Task: estimate the DFT (PBEsol) result for Mg3Te7Zn4 (Cm, #8) (using the Cd3Zn4Te7 cell parameters).
Answer: modulus of rigidity (Hill average) 17.17 GPa, E_VRH 45.32 GPa, Poisson's ratio (Voigt–Reuss–Hill average) 0.320, polycrystalline longitudinal sound velocity 3.679 km s⁻¹ and polycrystalline transverse sound velocity 1.894 km s⁻¹

Task: estimate the MACE-MPA-0 (machine-learned potential) result for Ir2PdTa3 (P4/mmm, #123).
Answer: B_0 247 GPa

Q: What does hybrid DFT (HSE06) give for La2O4Pb (Cmcm, #63)?
A: The calculated electronic band gap is 3.84 eV.

Q: What does PET-OMat-S (machine-learned potential) give for Bi2SbSc6Se3 (C2/m, #12)?
A: The atomic volume is 23.5 Å³ per atom.

Task: estimate the r2SCAN0 result for C12H12N2Te2 (P-1, #2) (at p = 2 GPa).
Answer: calculated electronic band gap 2.79 eV

Task: estimate the HSE06+D3(BJ) result for C4H10Se (P1).
Answer: calculated electronic band gap 4.74 eV

Q: What does DFT (PBEsol) give for Fe9Hf2Sc (R-3m, #166) (under biaxial strain of +4.5% in the (0001) plane, other dimensions fixed)?
A: The mean nearest-neighbor separation is 2.529 angstrom, the min. Hf–1NN distance is 2.846 angstrom and the distance from hafnium to the furthest atom in its first coordination sphere is 3.322 angstrom.

Task: estimate the DFT (r2SCAN) result for Lu2Pd3Si4Zn (P-4m2, #115) (remark: without LO-TO splitting).
Answer: highest-frequency Γ mode without LO–TO splitting 386 1/cm